First-principles data

Crystal  System  Theory  Remark  Mean length of the N atom's bonds to the host (in the top atomic layer, without that site's H) [Å]
H-covered diamond(111)  neutral N atom on C's site, 0.88 nm² supercell  r2SCAN+rVV10  a carrier lies partly on the slab's underside  1.50